Simulation summary

With r2SCAN+D3(BJ), we obtain for ordered HfSe1.75Te0.25 (P3m1, #156) ((0001) biaxial strain, ε = -1.5%) an ε_zz (z normal to the (0001) plane) of 0.646 %.
Calculations on dhcp Al ((0001) biaxial strain, ε = +0.75%) with r2SCAN meta-GGA yield an ε_zz (z normal to the (0001) plane) of -0.356 %.
With HSE06+D3, we obtain for ZrSnPtS6 (P3m1) (+0.5% biaxial strain in the (0001) plane) an ε_zz (z normal to the (0001) plane) of -0.378 %.
Calculations on VMn3Se6 (R-3) (-0.8% biaxial strain in the (0001) plane) with r2SCAN meta-GGA yield an ε_zz (z normal to the (0001) plane) of 0.742 %.